First-principles data

We ran r2SCAN with half a core hole on an O atom (neighbours Ga at 2.00 Å (which has 5 O), Zn at 2.03 Å (5 O), Zn at 2.08 Å (4 O), In at 2.10 Å (4 O); 2.91 Å from the defect) at an O vacancy (charge +2; the missing O was bonded to 1 In, 1 Ga and 1 Zn; nearest metals In at 2.6 Å, Zn at 2.9 Å and Zn at 3.4 Å) in amorphous InGaZnO4 of low density (5.24 g/cm³) (remark: such values missed their lab check; a learned potential made the glass; includes a lasting rearrangement of the glass) and found that its oxygen K-edge absorption threshold shift ΔE relative to the same atom in the absence of the defect is -1.22 eV and its centre-of-gravity shift of the O K-edge absorption spectrum with respect to the same atom in the defect-free cell is -0.43 eV.